Simulation summary

A neutral Li vacancy in LiGaS2 in R3m (28-atom cell) was studied in PBE+D3(BJ), where its total magnetization of the cell equals 0.998 μ_B and its max. atomic spin moment ms equals 0.159 μ_B. A neutral Ti-on-Ni antisite (Ti_{Ni}) in MgNiTi₂O₆ in R3, No. 146 (40-atom cell) was studied in mBJ, where its total magnetization of the cell equals 8 μ_B and its max. atomic spin moment ms equals 1.782 μ_B. Within SCAN, Ga substituting for Hg (next to 3 S and 1 Se) in Hg2Zn3S2Se3 in Cm (1 in 6) (remark: doubtful: the moment doesn't fit the electron count, so bands are partly filled on this k-mesh) is found to have a total magnetization of the cell of 0.645 μ_B and a max. atomic spin moment ms of 0.053 μ_B. A neutral missing Zn atom (v_{Zn}) (site 3 of 4) in ordered Cd₀.₂Zn₀.₈Te in Cm, No. 8 (30-atom cell) was studied in GGA-PBEsol (remark: doubtful), where its total magnetization of the cell equals 0.132 μ_B and its max. atomic spin moment ms equals 0.014 μ_B. A Cl-on-F substitution (Cl_{F}) in CaCrF₄ in I4/mcm, No. 140 (1 in 16) was studied in GGA-PBEsol, where its total magnetization of the cell equals 16 μ_B and its max. atomic spin moment ms equals 3.424 μ_B. A neutral missing P atom (v_{P}) in ordered AlAs₀.₅P₀.₅ in P3m1, No. 156 (36-atom cell) was studied in GGA-PBEsol (remark: doubtful), where its total magnetization of the cell equals 0.248 μ_B and its max. atomic spin moment ms equals 0.014 μ_B. Within GGA-PBE, a neutral missing In atom (v_{In}) in ordered Al₀.₅InGa₀.₅O₃ in P6̄m2, No. 187 (40-atom cell) is found to have a total magnetization of the cell of 3 μ_B and a max. atomic spin moment ms of 0.324 μ_B. The neutral F interstitial (Fᵢ) in ordered Ge₀.₅Si₀.₅O₂ in C222₁, No. 20 (24-atom cell) was studied in GGA-PBE, where its total magnetization of the cell equals 1 μ_B and its max. atomic spin moment ms equals 0.339 μ_B. Within DFT-LDA, a neutral missing S atom (v_{S}) (site 3 of 4) in ordered Ti₀.₅Zr₀.₅S₂ in P3m1, No. 156 (24-atom cell) (remark: doubtful: the moment doesn't fit the electron count, so bands are partly filled on this k-mesh) is found to have a total magnetization of the cell of 1.714 μ_B and a max. atomic spin moment ms of 0.365 μ_B. A neutral F vacancy (6-fold site) in Cs2NaBiF6 in P4/mmm (30-atom cell) was studied in GGA-PBEsol (remark: doubtful), where its total magnetization of the cell equals 0.116 μ_B and its max. atomic spin moment ms equals 0.018 μ_B. An Ag-on-Ti substitution (Ag_{Ti}) in rutile (titania) (1 in 16) was studied in DFT-LDA, where its total magnetization of the cell equals 1 μ_B and its max. atomic spin moment ms equals 0.289 μ_B. A Sn-on-P substitution (Sn_{P}) in palladium thiophosphate in P3̄m1, No. 164 (1 in 4) was studied in GGA-PBE (remark: doubtful: the moment doesn't fit the electron count, so bands are partly filled on this k-mesh), where its total magnetization of the cell equals 0.632 μ_B and its max. atomic spin moment ms equals 0.131 μ_B.